Simulation summary

Crystal  Space group  Case  Method  Remark  Result
monoclinic HfO2  P21/c  interstitial H next to interstitial O, net spin 1 μB at charge +2 and 0 μB at charge +1, in a metastable form at charge +1  DFT-r2SCAN  the pair isn't bound at some charges; one charge is only metastable; the host also self-traps holes; such energies were too low in their lab check  vertical photoionization energy (hole release from charge +2) 1.72 eV
monoclinic ZrO2  P2_1/c  Zr-site Fe, total magnetic moment 6 μB for q = +2 and 5 μB for q = +1  DFT-HSE06  the host also self-traps holes; such energies were too low in their lab check  vertical photoionization energy (hole release from charge +2) 1.61 eV
rutile (TiO2)  -  Ti-site Pt, total magnetic moment 1 μB for q = +1 and 0 μB for q = 0  DFT-HSE06  depends on the cell's size; the host also self-traps holes; such energies were too low in their lab check  vertical photoionization energy (hole release from charge +1) 1.60 eV
rutile SnO2  -  Sn-site Rh, total magnetic moment 1 μB for q = 0 and 0 μB for q = -1  DFT-r2SCAN  such energies were too low in their lab check  vertical photoionization energy (electron release from charge -1) 0.74 eV; vertical emission energy if radiative (hole capture at charge -1) 1.03 eV
diamond cubic Si  Fd-3m  Au on Si's site next to Se on Si's site, net spin 1 μB at charge 0 and 0 μB at charge -1  DD-r²SCAN  such values missed their lab check  vertical photoionization energy (electron release from charge -1) 0.32 eV; vertical emission energy if radiative (hole capture at charge -1) 0.83 eV; vertical photoionization energy (hole release from charge 0) 1.10 eV
c-BN  -  B-site vanadium, total magnetic moment 2 μB for q = 0 and 3 μB for q = -1  DFT-HSE06  such energies were too low in their lab check  vertical photoionization energy (electron release from charge -1) 0.83 eV; vertical emission energy if radiative (hole capture at charge -1) 4.96 eV
α-quartz SiO2  -  vacancy–P defect pair (Vac_Si–P_Si), total magnetic moment 0 μB for q = -1 and 1 μB for q = -2  DFT-r2SCAN  a lower electronic state was found; one charge is never the lowest (negative U); such energies were too low in their lab check  vertical photoionization energy (electron release from charge -2) 5.27 eV; vertical emission energy if radiative (hole capture at charge -2) 1.33 eV
wurtzite GaN  -  vacancy–P defect pair (Vac_Ga–P_N), total magnetic moment 1 μB for q = -2 and 0 μB for q = -3  DFT-r2SCAN  the same atoms are lower as another defect; one charge would lose its carrier to a band; such energies were too low in their lab check  vertical photoionization energy (electron release from charge -3) 0.34 eV; vertical emission energy if radiative (hole capture at charge -3) 2.03 eV
4H-SiC  -  vacancy–Si defect pair (Vac_C–Si_C), on two quasi-cubic C lattice sites, total spin moment 1 μB in the -1 charge state and 0 μB in the -2 charge state  DFT-HSE06  the same atoms are lower as another defect; it has rearranged away from the named sites; such energies were too low in their lab check  vertical photoionization energy (electron release from charge -2) 0.88 eV; vertical emission energy if radiative (hole capture at charge -2) 2.26 eV
corundum (Al2O3)  -  H–Zn defect pair (H_i–Zn_Al), total magnetic moment 0 μB for q = 0 and 1 μB for q = -1, metastable configuration at q = -1  HISS  one charge is never the lowest (negative U); such values missed their lab check  vertical photoionization energy (electron release from charge -1) 6.86 eV; vertical emission energy if radiative (hole capture at charge -1) 2.58 eV
β-Si3N4  P63/m  P on Si's site next to P on Si's site, net spin 0 μB at charge 0 and 1 μB at charge -1  DFT-r2SCAN  it has rearranged away from the named sites; one charge is never the lowest (negative U); such energies were too low in their lab check  vertical photoionization energy (electron release from charge -1) 2.85 eV; vertical emission energy if radiative (hole capture at charge -1) 2.14 eV
ordered Hf0.5Zr0.5O2  Pc  O-site N, 2Hf+2Zr-coordinated O site (mean 2.19 Å), net spin polarization 0 μB in the +7 charge state and 1 μB in the +6 charge state, +6 state taken in its metastable configuration  DFT-r2SCAN  it has rearranged away from the named sites; one charge is never the lowest (negative U); an unsure charge correction; a lower structure may be missing; such energies were too low in their lab check  vertical photoionization energy (electron release from charge +6) 2.61 eV